DFT results

## C7H5P in Pc, +0.5% uniaxial strain along [010]
rVV10 results
remark: doubtful
direction-averaged hole mass m_h (harmonic mean): 2.447 mₑ

## double perovskite LiLa2RuO6, +1.2% biaxial strain in the (001) plane
GGA-PBEsol results
remark: doubtful: the gap is so narrow that the bands may be inverted
direction-averaged hole mass m_h (harmonic mean): 2.162 mₑ